First-principles data

compound	space group	method	remark	result
CsAuBr6	#2	r2SCAN+rVV10	-	Pugh ratio (K/G) 2.56; speed of sound (longitudinal) 1.97 km/s; transverse sound velocity 1.00 km/s; average elastic wave velocity v_m 1.12 km/s; Debye characteristic temperature 103 K; minimum phonon thermal conductivity 0.21 W m⁻¹ K⁻¹
AgBi2ScS5	Cmc21	r2SCAN shifted to the HSE06 gap	-	long-wavelength limit of the optical refractive index n_∞ 3.07; high-frequency dielectric constant ε_∞ 9.41; optical constant n at 589 nm 3.66; long-wavelength refractive-index anisotropy 0.339; birefringence at 589 nm 0.547; direct absorption onset at α = 1 μm⁻¹ 2.11 eV
LiScBr4	#10	r2SCAN+rVV10	-	atomic volume 27 A^3/atom
YMn3Si2	#12	r²SCAN	-	worst-axis resistivity scaling figure of merit ρ_0 × λ 39.3 ×10⁻¹⁶ Ω m²
La4Ir3	#12	r²SCAN	-	elastic shear modulus 19.6 GPa; tensile modulus 53.2 GPa; Poisson coefficient 0.36; theoretical density 9.36 g/cm3; hydrostatic bulk modulus 61.5 GPa; universal anisotropy index (5G_V/G_R + K_V/K_R − 6) 0.50
KTlRhF6	P312	r²SCAN	-	conduction-band density-of-states effective mass 6.7 mₑ; N_c at 300 K 4.3e+20 per cm³; gap to the next-higher conduction band in the same spin channel 2.22 eV; effective mass of a hole (m*_h) 19 mₑ; hole DOS mass m_dh 18 mₑ; N_V (300 K) 1.9e+21 per cm³
NaAlUO5	#15	r2SCAN shifted to the HSE06 gap + SOC	-	direct absorption onset at α = 1 μm⁻¹ 3.65 eV; theoretical onset–gap separation (E_onset − E_gap) 0.08 eV; direct absorption onset at α = 10 μm⁻¹ 4.55 eV; direct absorption coefficient at 589 nm 0.00 per μm; maximum theoretical PV efficiency for a 0.5-micrometer-thick absorber (direct absorption only) 0.7 %
Zr4InAl	C2/m	r²SCAN	-	elastic shear modulus 53.9 GPa; tensile modulus 137 GPa; Poisson coefficient 0.27; theoretical density 6.48 g/cm3; hydrostatic bulk modulus 101 GPa; universal anisotropy index (5G_V/G_R + K_V/K_R − 6) 0.87
C8H20N2NiO6	#14	r2SCAN+rVV10	-	theoretical E_g (direct) 3.52 eV
NaCrHfO4	Imma	r2SCAN+U	-	average QTAIM atomic volume of Na 8.4 Å³; average QTAIM atomic volume of Cr 8.2 Å³; average QTAIM atomic volume of Hf 10.2 Å³; average QTAIM atomic volume of O 14.9 Å³
Cd3Te2Se	#9	GW (G0W0 from r2SCAN)	-	theoretical E_g (direct) 1.66 eV; quasi-particle pole strength at the valence band top 0.77; Z factor at the conduction band edge 0.80; theoretical E_g (with SOC) 1.45 eV; theoretical E_g^dir (with SOC) 1.45 eV
Y2RuRh	#225	r²SCAN	-	average QTAIM atomic volume of Y 14.4 Å³; average QTAIM atomic volume of Ru 25.1 Å³; average QTAIM atomic volume of Rh 24.8 Å³
TiPdZnIn	F-43m	r²SCAN	-	formation enthalpy -0.4 eV/atom
La4Ni3C5	C2/m	r²SCAN	metallic, and in good metals electrons carry most of the heat	Pugh ratio (K/G) 2.59; speed of sound (longitudinal) 4.65 km/s; transverse sound velocity 2.35 km/s; average elastic wave velocity v_m 2.63 km/s; Debye characteristic temperature 306 K; minimum phonon thermal conductivity 0.79 W m⁻¹ K⁻¹
Ti6NiGa2	P-62m	r²SCAN	-	worst-axis resistivity scaling figure of merit ρ_0 × λ 46.8 ×10⁻¹⁶ Ω m²
Ni4Ir3	#139	r²SCAN	-	worst-axis resistivity scaling figure of merit ρ_0 × λ 22.2 ×10⁻¹⁶ Ω m²